Simulation summary

Compound & Space group & Case & Theory & Remark & Result \\
\hline
FLuO$_{3}$Se & P$\bar{1}$ & biaxially strained by -1.5% in the (001) plane, cell otherwise fixed & GGA-PBEsol & - & hole mass (harmonic mean over directions) 1.890 m_e \\
CH$_{3}$Cl$_{3}$Sn & Pnma & external pressure of 1 GPa & r2SCAN+D3(BJ) & doubtful & hole mass (harmonic mean over directions) 1.274 m_e \\
chalcopyrite copper aluminum selenide & - & biaxially strained by +3% in the (100) plane, cell otherwise fixed & r²SCAN & - & hole mass (harmonic mean over directions) 0.486 m_e; energy relative to the unstrained cell 17.59 meV/atom; mean in-plane stress, positive in tension 4.152 GPa \\
Y2SSe2 & R3m & - & r2SCAN+rVV10 & - & hole mass (harmonic mean over directions) 0.997 m_e \\
C$_{16}$H$_{12}$N$_{8}$O$_{2}$ & P$\bar{1}$ & - & SOGGA & - & hole mass (harmonic mean over directions) 3.627 m_e \\
C$_{2}$F$_{2}$O$_{4}$Xe & C2/m & external pressure of 1 GPa & v2-sregTM & doubtful & hole mass (harmonic mean over directions) 4.014 m_e \\
Al$_{3}$Ga$_{5}$Se$_{5}$Te$_{3}$ & P3m1 & external pressure of 2 GPa & HSE06+D3 & doubtful: two programs disagree under rev-vdW-DF2 & hole mass (harmonic mean over directions) 0.307 m_e \\
Be2Zn5S7 & R3m & +1% biaxial strain in the (0001) plane & r²SCAN & - & hole mass (harmonic mean over directions) 0.573 m_e; energy relative to the unstrained cell 1.880 meV/atom; mean in-plane stress, positive in tension 1.636 GPa \\
GaInS$_{3}$ & Cmc2$_{1}$ & uniaxially strained by +1% along [001], zero transverse strain & rev-vdW-DF2 & - & hole mass (harmonic mean over directions) 0.775 m_e; energy relative to the unstrained cell 0.667 meV/atom; uniaxial stress, positive in tension 1.133 GPa \\
Ca2TeF2 & P-3m1 & - & DFT-LDA & doubtful & hole mass (harmonic mean over directions) 0.546 m_e \\
C$_{28}$H$_{14}$F$_{2}$N$_{4}$ & P$\bar{1}$ & - & r2SCAN+D3(BJ) & doubtful: the gap is so narrow that the bands may be inverted & hole mass (harmonic mean over directions) 0.619 m_e \\
F$_{5}$MnSc & C2/c & - & r²SCAN & doubtful & hole mass (harmonic mean over directions) 2.413 m_e \\